Crystal  Symmetry  Case  Functional  Ionization potential [eV]
cubic potassium hexabromoplatinate(IV)  Fm3̄m  (111)-oriented surface, 12.2 Å film  PBE  6.26